r²SCAN+rVV10 predicts that a free-standing (10-11) film of 6 cation layers cut from hexagonal (P-3m1) La2O3 (indexed on a 3.9 × 3.9 × 6.1 Å cell, 2×1 cell, with 3 H2O taken up on each face per 55 Å² cell) (remark: this method missed its lab check) has a surface energy (mean of both faces, relative to the crystal and free H2O at 0 K) of -0.31 J/m² and a [E(slab + n H₂O) − E(bare slab) − n E(H₂O)]/n of -2.051 eV.